crystal & method & remark & ΔHf for q = 0 with hcp Hf as the reservoir [eV] & formation energy of the neutral defect under Hf-rich conditions [eV] & formation energy of the neutral defect under Se-rich conditions [eV] \\
\hline
hafnium interstitial embedded in the layer of an unsupported 1T-HfSe2 monolayer & DFT-HSE06 & depends on the cell's size; the same atoms are lower as another defect; not checked against measurements & 2.28 & 2.28 & 6.93 \\